| crystal | system | functional | remark | shortest bond from adsorbate Si to surface Si [Å] | longest Si-H bond length within the adsorbate [Å] | Si-Si bond length within the adsorbate [Å] |
|---|---|---|---|---|---|---|
| SiH3SiH2 adsorbed on Si-terminated C54-TiSi2(111) precovered with 10.3 Cl per nm² | 1.36 nm² cell | rev-vdW-DF2 | the surface itself rearranges; the layer rearranges into a higher form than its reference, and a lower one may exist; the layer has a lower arrangement that the search missed; may include a further rebuilding of the surface | 2.39 | 1.50 | 2.35 |